Bi<sub>2</sub>InTe<sub>4</sub> (space group R-3m) by PBEsol with spin–orbit coupling -> resistivity ρ at 300 K 110.0 μΩ cm